Calculated properties

According to RPBE, the (100) face of δ-ZnCl2 (t_film = 9.6 Å) (remark: doubtful: it includes the strain energy of another functional's geometry) has a surface energy of 0.23 J/m².